Simulation summary

## wurtzite aluminum nitride, Be(Al)–Mg(Al), charge -1, spin 1/2, about Cs symmetry, nucleus: N with 4 Al at 1.88 to 1.90 Å, 2.92 Å from the atom with the most spin, mean of 2 alike
HSE results
isotropic hyperfine parameter A_iso of ¹⁴N: 1.56 MHz
¹⁴N anisotropic hyperfine constant b (A∥ = a + 2b): 1.81 MHz
Voronoi spin population of the atom: 0.030 electrons
PAW-sphere s spin population of the atom: 0.001 electrons
p contribution to the site's PAW-sphere spin magnetisation: 0.022 electrons

## hexagonal boron nitride, point defect Si(B), at the measured lattice, charge 0, spin 1/2, about C3v symmetry, nucleus: N with 3 B at 1.45 Å, 3.8 Å from the atom with the most spin, mean of 6 alike
PBEsol on HSE06 geometries results
isotropic hyperfine parameter A_iso of ¹⁴N: 0.91 MHz
¹⁴N anisotropic hyperfine constant b (A∥ = a + 2b): 0.17 MHz
¹⁴N quadrupole coupling constant e²qQ/h: -0.12 MHz
Voronoi spin population of the atom: 0.002 electrons

## β-Si3N4 (P63/m), C on Si's site next to Ti on Si's site, charge +1, spin 1/2, about C1 symmetry, nucleus: N with 3 Si at 1.73 Å, 2.8 Å from the atom with the most spin
r2SCAN on HSE06 geometries results
remark: in a test radical the isotropic part was over 25% off the all-electron value
isotropic hyperfine parameter A_iso of ¹⁴N: 1.74 MHz
¹⁴N anisotropic hyperfine constant b (A∥ = a + 2b): 1.31 MHz

## wurtzite GaN (P63mc), Mo on Ga's site, charge +1, spin 1, about C3v symmetry, nucleus: N with 4 Ga at 1.93 to 1.96 Å, 4.49 Å from the atom with the most spin, mean of 6 alike
DD-PBE0 on HSE06 geometries results
isotropic hyperfine parameter A_iso of ¹⁴N: 0.50 MHz
¹⁴N anisotropic hyperfine constant b (A∥ = a + 2b): 0.10 MHz
¹⁴N quadrupole coupling constant e²qQ/h: -0.07 MHz
Voronoi spin population of the atom: 0.003 electrons

## cubic Y2O3 (Ia-3), N on O's site next to interstitial H, charge -1, spin 1/2, about C1 symmetry, nucleus: N with 1 H at 1.03 Å and 4 Y at 2.32 to 2.43 Å, part of the defect, 2.43 Å from the atom with the most spin
r2SCAN on HSE06 geometries results
remark: this charge is never the stable one; in a test radical the isotropic part was over 25% off the all-electron value
isotropic hyperfine parameter A_iso of ¹⁴N: 3.41 MHz
¹⁴N anisotropic hyperfine constant b (A∥ = a + 2b): 0.25 MHz

## Si2N2O (Cmc21), B on Si's site next to F on O's site, charge -1, spin 1/2, about C1 symmetry, nucleus: N with 3 Si at 1.69 to 1.79 Å, 1.79 Å from the atom with the most spin
r2SCAN on HSE06 geometries results
remark: this charge is never the stable one; in a test radical the isotropic part was over 25% off the all-electron value
isotropic hyperfine parameter A_iso of ¹⁴N: 11.2 MHz
¹⁴N anisotropic hyperfine constant b (A∥ = a + 2b): 1.27 MHz

## α-aluminium oxide, Ca(Al)–N(O), charge +1, spin 1/2, about C1 symmetry, nucleus: N with 1 O at 1.42 Å, 2 Al at 1.88 to 1.90 Å and 1 Ca at 2.40 Å, part of the defect and with the most spin
HSE results
remark: this charge is never the stable one
isotropic hyperfine parameter A_iso of ¹⁴N: 30.1 MHz
¹⁴N anisotropic hyperfine constant b (A∥ = a + 2b): 34.0 MHz
¹⁴N quadrupole coupling constant e²qQ/h: -6.69 MHz
electric field gradient asymmetry parameter: 0.79
Voronoi spin population of the atom: 0.595 electrons
PAW-sphere s spin population of the atom: 0.018 electrons

## ZB indium(III) phosphide, N(P)–P(In), charge +1, spin 1/2, about C3v symmetry, nucleus: N with 3 In at 2.21 Å, part of the defect and with the most spin
HSE results
remark: this charge is never the stable one
isotropic hyperfine parameter A_iso of ¹⁴N: 36.3 MHz
¹⁴N anisotropic hyperfine constant b (A∥ = a + 2b): 37.8 MHz
¹⁴N quadrupole coupling constant e²qQ/h: 2.82 MHz
electric field gradient asymmetry parameter: 0.00
Voronoi spin population of the atom: 0.874 electrons
PAW-sphere s spin population of the atom: 0.024 electrons

## 4H-silicon carbide (No. 186), Ti(Si)–Nᵢ, 4H polytype, charge +2, spin 1/2, on the quasi-cubic site of Si, about Cs symmetry, nucleus: N with 1 C at 1.26 Å, 1 Si at 1.83 Å and 1 Ti at 2.15 Å, part of the defect and with the most spin
DD-PBE0 on HSE06 geometries results
isotropic hyperfine parameter A_iso of ¹⁴N: 18.9 MHz
¹⁴N anisotropic hyperfine constant b (A∥ = a + 2b): 27.7 MHz
¹⁴N quadrupole coupling constant e²qQ/h: 2.27 MHz
Voronoi spin population of the atom: 0.490 electrons

## hexagonal lanthanum(III) oxide, N(O)–V(O), charge 0, spin 1/2, on the O site with 6 La at a mean 2.73 Å and the O site with 4 La at a mean 2.39 Å, about Cs symmetry, nucleus: N with 4 La at 2.33 to 2.41 Å, part of the defect, 4.62 Å from the atom with the most spin
DD-PBE0 on HSE06 geometries results
isotropic hyperfine parameter A_iso of ¹⁴N: 0.86 MHz
¹⁴N anisotropic hyperfine constant b (A∥ = a + 2b): 0.32 MHz
¹⁴N quadrupole coupling constant e²qQ/h: 0.82 MHz
Voronoi spin population of the atom: 0.026 electrons

## HfZrO4 (Pc), Al on Hf's site next to N on O's site, polar orthorhombic phase, Hf and Zr in alternate (001) planes, charge +3, spin 1/2, on the O site with 2 Hf and 1 Zr at a mean 2.11 Å, about C1 symmetry, nucleus: N with 2 O at 1.32 to 1.34 Å and 1 Al at 1.94 Å, part of the defect and with the most spin
r2SCAN on HSE06 geometries results
remark: in a test radical the isotropic part was over 25% off the all-electron value
isotropic hyperfine parameter A_iso of ¹⁴N: 54.9 MHz
¹⁴N anisotropic hyperfine constant b (A∥ = a + 2b): 35.0 MHz